First-principles data

Sn2TeSe (space group Pmn21) was studied in r²SCAN with independent particles and G0W0's gap, where its electronic permittivity by independent particles equals 16.47, its spread of the onset of absorption between polarisations equals 0.24 eV and its limiting solar efficiency of a film 500 nm thick equals 18.8 %.
Within r²SCAN+rVV10 with independent particles and HSE06's gap, K2SnS3 (space group Cmc21) (gap: HSE06, wavelength: 589, thickness: 500) is found to have an electronic permittivity by independent particles of 4.25.
stannous oxide (space group No. 63) (gap: HSE06, wavelength: 589, thickness: 500) was studied in r²SCAN+rVV10 with independent particles and HSE06's gap, where its electronic permittivity by independent particles equals 4.88.
Within r²SCAN with independent particles and HSE06's gap, cubic pyrochlore cadmium pyroniobate is found to have an electronic permittivity by independent particles of 5.21, a Abbe number of 18.9, a spread of the onset of absorption between polarisations of 0.00 eV and an absorption coefficient at 589 nm of 0.00 per μm.
Within r²SCAN+D4 with independent particles and r²SCAN+D4's gap, LaLuCCl2 (space group No. 156) is found to have an electronic permittivity by independent particles of 7.24 and a spread of the onset of absorption between polarisations of 0.09 eV.
Within r²SCAN+rVV10 with independent particles and r²SCAN+rVV10's gap, Rb2GaBiH2 (space group No. 44) is found to have an electronic permittivity by independent particles of 6.82 and a spread of the onset of absorption between polarisations of 0.57 eV.
Within r²SCAN+rVV10 with independent particles and HSE06's gap, lithium magnesium nitride (space group No. 166) is found to have an electronic permittivity by independent particles of 4.46, a spread of the onset of absorption between polarisations of 0.51 eV, a limiting solar efficiency of a film 500 nm thick of 5.9 % and an absorption coefficient at 589 nm of 0.00 per μm.
Within r²SCAN+rVV10 with independent particles and HSE06's gap, KCuSe (space group No. 194) is found to have an electronic permittivity by independent particles of 5.78, a spread of the onset of absorption between polarisations of 2.50 eV, a limiting solar efficiency of a film 500 nm thick of 32.5 % and an absorption coefficient at 589 nm of 6.66 per μm.
CZGSe (space group No. 82) (gap: HSE06, wavelength: 954, thickness: 500) was studied in r²SCAN with independent particles and HSE06's gap, where its electronic permittivity by independent particles equals 9.52.
Within r²SCAN with independent particles and optB86b-vdW's gap, Sb2TeSe2 (space group No. 160) is found to have an electronic permittivity by independent particles of 35.06 and a spread of the onset of absorption between polarisations of 0.12 eV.
Within r²SCAN with independent particles and LAK's gap, RaSrSi (space group No. 62) (gap: own, wavelength: 589, thickness: 500) is found to have an electronic permittivity by independent particles of 15.11.
Within r²SCAN+rVV10 with independent particles and HSE06's gap, NaCaNbS4 (space group Pnma) is found to have an electronic permittivity by independent particles of 5.04, a Abbe number of 9.9, a spread of the onset of absorption between polarisations of 0.03 eV, a limiting solar efficiency of a film 500 nm thick of 2.4 % and an absorption coefficient at 589 nm of 0.00 per μm.
Within r²SCAN with independent particles and G0W0's gap, Ca3SnH2 (space group No. 63) is found to have an electronic permittivity by independent particles of 10.25.
K3PdC2F (space group No. 123) was studied in r²SCAN+rVV10 with independent particles and HSE06's gap, where its electronic permittivity by independent particles equals 4.65, its spread of the onset of absorption between polarisations equals 0.95 eV and its limiting solar efficiency of a film 500 nm thick equals 17.9 %.
Within r²SCAN with independent particles and rev-vdW-DF2's gap, MgCd3Se4 (space group P-43m) is found to have an electronic permittivity by independent particles of 6.74 and a spread of the onset of absorption between polarisations of 0.00 eV.
Li3LaSbAs (space group No. 10) (gap: G0W0, wavelength: 1064, thickness: 500) was studied in r²SCAN with independent particles and G0W0's gap, where its electronic permittivity by independent particles equals 11.39.
rock-salt strontium sulphide (space group No. 225) was studied in r²SCAN with independent particles and HSE06's gap, where its electronic permittivity by independent particles equals 4.24, its Abbe number equals 19.0, its spread of the onset of absorption between polarisations equals 0.00 eV and its absorption coefficient at 589 nm equals 0.00 per μm. Experimentally, it has an electronic permittivity of 4.36 (rock-salt).
Within r²SCAN+rVV10 with independent particles and HSE06's gap, SbS2 (space group No. 12) (gap: HSE06, wavelength: 589, thickness: 500) is found to have an electronic permittivity by independent particles of 8.62.
Rb2Zn2AsP (space group No. 187) was studied in r²SCAN+rVV10 with independent particles and HSE06's gap, where its electronic permittivity by independent particles equals 7.23, its spread of the onset of absorption between polarisations equals 1.60 eV, its limiting solar efficiency of a film 500 nm thick equals 29.5 % and its absorption coefficient at 589 nm equals 6.23 per μm.
gamma-gallium(II) selenide was studied in r²SCAN+rVV10 with independent particles and HSE06's gap, where its electronic permittivity by independent particles equals 7.16, its spread of the onset of absorption between polarisations equals 1.27 eV, its limiting solar efficiency of a film 500 nm thick equals 17.9 % and its absorption coefficient at 589 nm equals 1.01 per μm. Experimentally, GaSe (phase not stated) has an electronic permittivity of 7 (single crystal, optical dielectric constant).
CsP5 (space group No. 44) was studied in r²SCAN with independent particles and HSE06's gap, where its electronic permittivity by independent particles equals 4.87, its spread of the onset of absorption between polarisations equals 0.18 eV, its limiting solar efficiency of a film 500 nm thick equals 5.8 % and its absorption coefficient at 589 nm equals 0.00 per μm.
Ba2CdH6 (space group No. 225) (gap: own, wavelength: 589, thickness: 500) was studied in r²SCAN with independent particles and LDA's gap, where its electronic permittivity by independent particles equals 6.04.
Sn(NH2)I (space group No. 71) was studied in r²SCAN with independent particles and optB86b-vdW's gap, where its electronic permittivity by independent particles equals 7.49 and its spread of the onset of absorption between polarisations equals 1.58 eV.
cubic antiperovskite Rb3OBr was studied in r²SCAN+rVV10 with independent particles and r²SCAN+rVV10's gap, where its electronic permittivity by independent particles equals 3.03 and its spread of the onset of absorption between polarisations equals 0.00 eV.